DFT results

Compound	Space group	System	Method	Remark	Result
ZnPtAuHf	F-43m, No. 216	-	HSE06	-	D(E) averaged from about 0.2 eV below to about 0.2 eV above E_F 0.389 states/eV per atom; mean magnitude of the group velocity on the Fermi surface 8.377 10⁵ m/s; Voigt–Reuss–Hill shear modulus 17.02 GPa; Hill-averaged Young's modulus 49.36 GPa; Hill-averaged Poisson ratio 0.450; v_L (polycrystal) 3.477 km/s
TlMgScCl6	P312	-	r2SCAN	-	static ε_r 8.6
ordered Sc0.25In0.25Ga0.5N	I-4, No. 82	-	PBEsol	-	volume per atom 13.0 Å3/atom
tetragonal CuSrO2	-	+0.75% uniaxial strain along [100]	PBEsol	-	lowest ω_opt(Γ) (< 0 if imaginary) 146.8 cm^-1
InTiLa2O6	R-3, No. 148	-	WC+U	-	magnetization M 0.10 μB/atom
RbCsIn2Se4	P-6m2	-	PET-OMAD-S (machine-learned potential)	without LO-TO splitting	highest phonon wavenumber at q = 0 (without LO–TO splitting) 204 cm^-1
PtRh2V	Ama2, No. 40	-	PET-OMat-S (machine-learned potential)	without LO-TO splitting	highest phonon wavenumber at q = 0 (without LO–TO splitting) 241 cm^-1
Co2ZrSc	Cmmm, No. 65	-	HSE06	-	computed VBM–CBM gap 0.00 eV